Relaxed structures from a DFT study of the P vacancy at the P core of the 90° Shockley partial in InP (F-43m)

They can include metastable forms and reference structures, such as a clean host or a free molecule. Learned potentials proposed many of the starting structures, and made any amorphous part.

The defect in the dipole's cell (In288P287, net moment 1 μB), relaxed in r2SCAN:
575
Lattice="20.4103 -20.5032 0.021 22.9027 20.5032 -0.0398 0 0 16.707" pbc="T T T"
P 25.875 -10.646 0.003
In 28.276 -9.801 0.005
P 21.144 -7.267 0.009
P 28.316 -7.25 0.024
In 8.954 -6.388 0.008
In 23.554 -6.396 0.011
P 8.858 -3.826 0.013
P 23.712 -3.839 0.013
In 18.941 -2.993 0.004
In 26.121 -2.951 0.007
P 19.36 -0.457 -0.006
P 3.559 -0.436 0.025
P 22.071 2.984 0.002
P 29.333 2.964 -0.004
P 15.003 3.105 -0.003
In 17.384 3.897 0.008
In 24.492 3.858 0.002
P 31.881 6.281 0.001
P 17.443 6.438 0.011
P 24.599 6.416 -0.001
In 12.656 7.265 -0.014
In 19.837 7.278 0.002
In 27.022 7.262 0.001
P 12.644 9.803 -0.008
P 19.845 9.829 0.001
P 27.053 9.826 -0.013
In 15.041 10.63 0.03
In 22.24 10.693 -0.013
In 29.476 10.673 -0.007
P 29.442 13.24 -0.027
P 22.184 13.251 -0.027
In 17.387 14.048 -0.025
In 30.715 -6.409 0.053
P 30.824 -3.857 0.081
In 8.17 0.438 0.07
In 31.83 3.663 0.052
P 15.007 13.177 0.082
In 14.553 0.592 0.207
In 33.177 -2.925 0.354
P 33.966 -0.506 0.881
In 12.065 0.6 1.48
P 35.992 -0.666 1.784
P 12.762 -3.732 1.933
P 17.597 -17.518 2.047
In 12.677 -6.317 2.026
In 40.782 0.43 1.958
P 11.425 3.039 2.026
In 35.491 3.687 2.048
In 6.735 3.91 2.043
P 35.496 6.296 2.048
In 9.055 7.296 2.043
P 20.823 16.65 2.019
In 23.209 17.517 2.021
P 22.808 20.061 1.994
In 20.008 -16.659 2.067
P 19.9 -14.103 2.077
P 27.075 -14.051 2.069
In 15.012 -13.285 2.08
In 22.304 -13.245 2.084
P 15.032 -10.699 2.082
P 22.282 -10.688 2.088
P 29.445 -10.671 2.088
In 31.857 -9.896 2.102
In 10.215 -9.786 2.097
In 17.458 -9.834 2.089
In 24.68 -9.819 2.095
P 31.85 -7.365 2.113
P 17.52 -7.264 2.099
P 24.723 -7.266 2.1
P 10.235 -7.193 2.092
In 19.948 -6.409 2.098
In 27.122 -6.411 2.105
P 27.225 -3.859 2.105
P 5.222 -3.82 2.091
P 20.105 -3.848 2.108
In 36.524 -3.155 2.105
In 22.535 -2.971 2.097
In 29.617 -3.014 2.132
In 7.644 -2.926 2.135
In 15.292 -2.936 2.064
P 30.013 -0.483 2.084
P 15.909 -0.446 2.124
P 22.922 -0.428 2.092
In 4.765 0.434 2.119
In 18.289 0.417 2.119
In 25.359 0.45 2.051
P 4.38 2.979 2.061
P 18.51 2.973 2.093
P 25.692 2.996 2.092
In 20.905 3.846 2.098
In 28.147 3.83 2.102
In 13.787 3.947 2.06
P 21.008 6.403 2.091
P 28.237 6.397 2.088
P 13.839 6.479 2.09
In 30.686 7.201 2.093
In 16.248 7.262 2.098
In 23.41 7.275 2.09
P 16.247 9.805 2.11
P 23.438 9.836 2.078
P 30.709 9.795 2.073
In 18.637 10.666 2.085
In 25.848 10.695 2.074
P 18.581 13.217 2.072
P 25.812 13.258 2.058
In 20.965 14.094 2.057
In 28.228 14.119 2.063
In 34.228 -6.534 2.22
P 32.999 2.84 2.218
P 7.217 -0.386 2.255
P 34.177 -4.014 2.395
In 32.378 0.324 2.655
P 12.328 -0.428 3.856
In 37.094 0.406 3.948
P 39.58 -0.44 4.032
P 13.866 -7.19 4.149
In 11.644 -2.895 4.088
P 3.51 -0.45 4.149
In 1.099 0.431 4.112
In 28.829 0.43 4.115
P 14.923 2.97 4.128
P 36.839 2.955 4.108
P 7.867 3.108 4.14
In 39.27 3.827 4.098
In 10.257 3.946 4.121
P 10.251 6.485 4.127
In 34.306 7.222 4.141
P 22.173 13.234 4.143
P 29.51 13.305 4.141
In 24.573 14.093 4.14
P 24.431 16.649 4.113
In 19.646 17.527 4.111
P 21.208 -17.521 4.157
In 23.605 -16.66 4.171
P 16.27 -14.113 4.162
P 23.496 -14.107 4.173
In 18.687 -13.254 4.167
In 25.888 -13.245 4.176
P 11.421 -10.689 4.18
P 18.675 -10.692 4.173
P 25.85 -10.696 4.182
In 28.245 -9.863 4.181
In 13.834 -9.779 4.162
In 21.088 -9.833 4.178
P 21.143 -7.274 4.183
P 28.249 -7.326 4.192
In 30.661 -6.583 4.201
In 16.317 -6.372 4.184
In 23.548 -6.402 4.186
In 9.031 -6.25 4.181
P 30.64 -4.066 4.193
P 37.726 -3.927 4.192
P 16.439 -3.807 4.198
P 23.689 -3.847 4.191
P 9.066 -3.638 4.189
In 3.929 -2.992 4.163
In 18.911 -2.973 4.194
In 26.094 -2.977 4.191
P 26.436 -0.433 4.185
In 14.724 0.398 4.205
In 21.79 0.433 4.217
P 22.083 2.984 4.187
P 29.344 2.954 4.209
In 17.317 3.822 4.171
In 24.501 3.858 4.183
P 31.876 6.343 4.221
P 17.412 6.379 4.18
P 24.614 6.421 4.175
In 19.807 7.244 4.176
In 12.651 7.289 4.179
In 27.036 7.282 4.172
P 12.641 9.824 4.185
P 19.829 9.8 4.167
P 27.079 9.852 4.16
In 15.053 10.604 4.209
In 22.224 10.676 4.163
In 29.506 10.718 4.152
In 17.403 14.029 4.18
P 19.358 -0.439 4.258
In 31.845 3.758 4.291
P 15.036 13.137 4.251
In 8.346 0.59 4.375
In 32.937 -3.128 4.466
P 32.243 -0.656 5.152
In 10.836 0.591 5.631
P 30.186 -0.623 6.025
P 36.151 -0.503 6.105
In 40.825 0.434 6.117
P 17.592 -17.518 6.236
In 20.006 -16.663 6.25
P 15.054 -10.658 6.249
P 5.194 -3.847 6.243
In 36.52 -3.046 6.245
In 7.605 -2.928 6.248
P 4.366 2.982 6.245
P 11.428 3.036 6.177
In 35.641 3.834 6.242
In 6.736 3.893 6.249
In 13.819 3.858 6.228
P 13.831 6.412 6.249
P 35.557 6.398 6.232
In 9.056 7.286 6.224
In 25.842 10.683 6.245
P 25.798 13.245 6.229
In 20.98 14.089 6.233
In 28.213 14.1 6.22
P 20.849 16.646 6.198
In 23.23 17.521 6.206
P 22.854 20.07 6.175
P 19.898 -14.104 6.26
P 27.074 -14.063 6.276
In 15.068 -13.228 6.252
In 22.304 -13.25 6.265
P 22.277 -10.692 6.27
P 29.447 -10.674 6.271
In 31.853 -9.874 6.297
In 10.219 -9.776 6.266
In 17.48 -9.817 6.261
In 24.675 -9.826 6.269
P 17.535 -7.255 6.261
P 24.712 -7.274 6.278
P 31.848 -7.337 6.31
P 10.235 -7.185 6.266
In 34.244 -6.541 6.346
In 19.961 -6.404 6.272
In 27.112 -6.44 6.282
In 12.675 -6.308 6.26
P 27.195 -3.89 6.291
P 20.116 -3.848 6.276
P 12.746 -3.72 6.27
In 29.587 -3.113 6.262
In 22.543 -2.974 6.287
In 15.256 -2.92 6.309
P 6.968 -0.44 6.293
P 22.96 -0.436 6.305
In 4.597 0.424 6.272
In 18.13 0.426 6.335
In 25.377 0.459 6.312
P 18.483 2.972 6.269
P 25.687 3.005 6.282
In 20.89 3.836 6.269
In 28.13 3.852 6.272
P 20.998 6.398 6.266
P 28.23 6.415 6.268
In 16.234 7.227 6.27
In 23.403 7.267 6.26
In 30.664 7.263 6.282
P 16.252 9.77 6.285
P 23.431 9.828 6.252
P 30.701 9.84 6.252
In 18.643 10.632 6.262
P 18.608 13.179 6.251
P 34.213 -4.004 6.449
P 15.662 -0.382 6.431
P 33.223 2.937 6.388
In 33.867 0.462 6.775
P 10.558 -0.441 8.004
In 37.382 0.408 8.134
P 21.209 -17.52 8.345
P 16.28 -14.093 8.346
In 13.845 -9.801 8.345
P 13.899 -7.225 8.328
P 37.729 -3.948 8.304
P 8.852 -3.817 8.35
In 3.958 -2.986 8.343
In 11.27 -2.909 8.254
P 39.765 -0.457 8.254
P 26.691 -0.426 8.32
In 1.088 0.428 8.346
In 8.174 0.41 8.349
In 29.2 0.428 8.309
P 36.876 2.935 8.319
P 7.929 2.983 8.309
P 29.399 2.979 8.332
P 14.999 3.104 8.341
In 39.284 3.849 8.303
In 10.282 3.912 8.262
P 10.247 6.454 8.305
In 34.308 7.245 8.326
In 12.651 7.259 8.332
P 27.05 9.828 8.34
In 22.238 10.692 8.342
In 29.468 10.688 8.338
P 22.183 13.25 8.331
P 29.438 13.252 8.32
In 17.414 14.012 8.332
In 24.586 14.104 8.321
P 24.451 16.661 8.303
In 19.663 17.493 8.292
In 23.603 -16.656 8.352
P 23.506 -14.097 8.356
In 18.697 -13.239 8.352
In 25.889 -13.201 8.353
P 11.421 -10.67 8.359
P 18.679 -10.676 8.355
P 25.874 -10.652 8.36
In 21.093 -9.82 8.359
In 28.275 -9.809 8.356
P 21.149 -7.26 8.366
P 28.31 -7.256 8.371
In 8.952 -6.376 8.354
In 16.343 -6.397 8.356
In 23.558 -6.39 8.37
In 30.711 -6.424 8.386
P 30.791 -3.862 8.38
P 16.495 -3.841 8.358
P 23.717 -3.831 8.377
In 18.947 -2.987 8.375
In 26.128 -2.947 8.383
P 19.365 -0.451 8.385
P 3.519 -0.446 8.401
In 21.788 0.434 8.384
P 22.067 2.986 8.365
In 31.881 3.778 8.43
In 17.379 3.896 8.36
In 24.487 3.86 8.367
P 17.44 6.437 8.366
P 24.596 6.418 8.356
P 31.884 6.363 8.362
In 19.834 7.276 8.357
In 27.018 7.264 8.356
P 12.643 9.799 8.354
P 19.843 9.826 8.359
In 15.054 10.588 8.371
P 15.038 13.128 8.394
In 33.191 -3.07 8.569
In 14.553 0.593 8.558
P 33.982 -0.632 9.177
In 12.034 0.625 9.765
P 36.039 -0.65 10.045
P 12.747 -3.707 10.29
P 11.426 3.059 10.35
P 17.612 -17.51 10.428
In 20.021 -16.65 10.437
P 19.907 -14.095 10.44
P 27.084 -14.063 10.429
In 15.028 -13.269 10.436
In 22.311 -13.235 10.442
P 15.042 -10.685 10.438
P 22.291 -10.678 10.445
P 29.445 -10.668 10.443
In 17.468 -9.824 10.446
In 24.689 -9.807 10.45
P 10.235 -7.18 10.441
In 12.675 -6.297 10.383
P 5.217 -3.822 10.444
In 36.6 -3.14 10.411
In 15.282 -2.942 10.423
In 25.478 0.439 10.431
In 40.813 0.442 10.394
P 4.393 2.981 10.417
P 25.712 2.995 10.439
In 35.523 3.716 10.405
In 28.168 3.813 10.448
In 6.755 3.894 10.368
In 13.79 3.959 10.397
P 35.514 6.319 10.4
P 21.002 6.406 10.448
P 28.242 6.389 10.433
P 13.839 6.487 10.441
In 9.061 7.295 10.388
In 23.405 7.277 10.445
In 30.668 7.255 10.444
P 23.436 9.838 10.434
P 30.702 9.835 10.424
In 18.639 10.659 10.447
In 25.847 10.695 10.429
P 18.587 13.211 10.444
P 25.809 13.258 10.414
In 20.972 14.089 10.422
In 28.226 14.117 10.415
P 20.834 16.644 10.401
In 23.22 17.514 10.392
P 22.824 20.059 10.396
In 31.852 -9.881 10.457
In 10.218 -9.771 10.452
P 17.532 -7.256 10.456
P 24.74 -7.252 10.454
P 31.842 -7.339 10.472
In 34.262 -6.636 10.523
In 19.961 -6.401 10.458
In 27.137 -6.389 10.452
P 20.129 -3.841 10.47
P 27.273 -3.834 10.467
In 22.563 -2.96 10.47
In 29.665 -2.965 10.454
In 7.642 -2.946 10.475
P 30.202 -0.462 10.474
P 15.862 -0.443 10.506
P 23.005 -0.423 10.457
In 4.754 0.434 10.462
In 18.254 0.422 10.493
P 33.039 2.889 10.543
P 18.497 2.976 10.452
In 20.896 3.849 10.456
In 16.25 7.263 10.455
P 16.247 9.807 10.474
P 34.273 -4.095 10.597
P 7.224 -0.399 10.562
In 32.606 0.349 11.086
P 12.176 -0.392 12.208
In 11.612 -2.901 12.445
P 39.507 -0.444 12.407
In 36.978 0.357 12.379
In 10.301 3.966 12.447
P 21.227 -17.515 12.522
In 23.621 -16.647 12.526
P 16.262 -14.121 12.52
P 23.507 -14.095 12.53
In 18.68 -13.255 12.526
In 25.899 -13.231 12.527
P 11.425 -10.682 12.533
P 18.679 -10.691 12.529
P 25.866 -10.678 12.536
In 13.835 -9.775 12.517
In 21.093 -9.827 12.534
In 28.261 -9.835 12.536
P 21.163 -7.267 12.539
P 28.264 -7.288 12.548
P 13.867 -7.185 12.5
In 16.32 -6.373 12.54
In 23.571 -6.386 12.545
In 9.029 -6.269 12.535
P 9.054 -3.657 12.536
In 3.938 -2.996 12.524
In 18.915 -2.972 12.546
P 3.539 -0.45 12.518
In 1.12 0.435 12.499
P 36.825 2.923 12.466
P 14.902 2.982 12.481
P 22.085 2.985 12.534
P 7.909 3.126 12.497
In 17.308 3.827 12.53
In 39.253 3.816 12.466
In 24.507 3.855 12.529
P 17.405 6.384 12.543
P 24.616 6.419 12.524
P 31.871 6.398 12.548
P 10.258 6.498 12.481
In 19.804 7.246 12.535
In 34.311 7.231 12.495
In 12.658 7.304 12.529
In 27.039 7.276 12.519
P 12.64 9.84 12.538
P 19.828 9.802 12.531
P 27.078 9.847 12.511
In 22.224 10.676 12.522
In 29.502 10.719 12.516
P 22.175 13.235 12.509
P 29.505 13.305 12.499
In 17.393 14.043 12.536
In 24.576 14.093 12.5
P 24.437 16.65 12.484
In 19.633 17.533 12.48
In 30.664 -6.514 12.562
P 30.659 -3.951 12.572
P 37.699 -3.907 12.553
P 16.442 -3.808 12.551
P 23.747 -3.831 12.551
In 26.163 -2.949 12.573
P 19.362 -0.439 12.604
P 26.608 -0.417 12.558
In 14.639 0.421 12.559
In 21.802 0.432 12.551
In 29.074 0.406 12.607
P 29.369 2.97 12.552
In 31.838 3.834 12.609
In 15.054 10.616 12.573
P 15.022 13.156 12.623
In 33.081 -3.513 12.698
In 8.259 0.617 12.671
In 33.115 0.288 13.956
In 10.964 0.626 14.172
P 35.747 -0.516 14.429
In 40.771 0.425 14.492
P 11.419 3.09 14.55
P 22.822 20.073 14.531
P 17.587 -17.521 14.593
In 20.001 -16.661 14.605
P 19.897 -14.102 14.614
P 27.085 -14.056 14.626
In 15.025 -13.269 14.605
In 22.304 -13.24 14.619
P 15.039 -10.689 14.598
P 22.289 -10.68 14.624
P 29.449 -10.665 14.625
In 31.851 -9.857 14.648
In 10.219 -9.785 14.623
In 17.466 -9.835 14.614
In 24.688 -9.802 14.622
P 17.534 -7.27 14.612
P 10.234 -7.192 14.623
P 24.748 -7.245 14.634
In 19.96 -6.412 14.622
In 27.151 -6.378 14.649
In 12.673 -6.314 14.611
P 20.122 -3.855 14.62
P 5.208 -3.843 14.604
P 12.742 -3.72 14.613
In 7.63 -2.963 14.609
In 22.551 -2.977 14.627
In 36.466 -2.988 14.585
P 30.441 -0.467 14.622
P 22.973 -0.439 14.63
In 4.655 0.441 14.613
In 25.394 0.452 14.623
P 33.094 2.822 14.639
P 4.391 2.992 14.595
P 18.478 2.971 14.619
P 25.691 3.003 14.624
In 35.533 3.728 14.571
In 20.89 3.835 14.616
In 6.758 3.902 14.621
In 13.841 3.876 14.596
In 28.135 3.853 14.615
P 35.515 6.324 14.578
P 13.83 6.426 14.604
P 21 6.396 14.619
P 28.231 6.416 14.617
In 16.234 7.245 14.633
In 30.669 7.247 14.646
In 9.065 7.295 14.583
In 23.407 7.264 14.611
P 23.435 9.826 14.606
P 30.702 9.828 14.611
In 18.638 10.647 14.619
In 25.848 10.681 14.6
P 18.593 13.197 14.611
P 25.805 13.244 14.586
In 20.97 14.097 14.592
In 28.221 14.099 14.583
P 20.828 16.655 14.568
In 23.214 17.525 14.566
P 31.834 -7.316 14.664
In 34.226 -6.519 14.732
P 27.32 -3.824 14.657
In 15.254 -2.92 14.657
In 29.721 -2.923 14.707
P 7.063 -0.443 14.662
In 18.107 0.426 14.668
P 16.244 9.791 14.654
P 15.626 -0.375 14.763
P 34.163 -3.954 14.879
P 10.54 -0.466 16.445
In 37.119 0.364 16.448
In 11.284 -2.947 16.617
P 39.595 -0.448 16.569
In 29.074 0.415 16.613
In 39.232 3.822 16.643
P 24.456 16.664 16.65
In 19.601 17.516 16.644
P 21.216 -17.522 16.688
In 23.607 -16.654 16.703
P 16.256 -14.115 16.695
P 23.508 -14.096 16.703
In 18.675 -13.253 16.702
In 25.888 -13.193 16.701
P 11.413 -10.7 16.712
P 18.669 -10.688 16.706
In 13.835 -9.822 16.693
In 21.084 -9.828 16.71
P 13.895 -7.244 16.674
In 16.336 -6.407 16.702
P 37.658 -3.912 16.664
P 16.49 -3.849 16.701
In 3.964 -2.982 16.7
P 26.591 -0.422 16.69
In 1.111 0.427 16.674
In 21.775 0.435 16.695
P 36.812 2.917 16.653
P 7.929 3 16.688
In 10.283 3.926 16.668
P 10.25 6.464 16.667
In 34.29 7.207 16.672
In 24.588 14.106 16.673
